DFT results

According to rev-vdW-DF2, Zr2Pt2Te3Se5 (Pm, No. 6) (uniaxial [010] strain of +1.6%) has a theoretical band gap of 0.00 eV.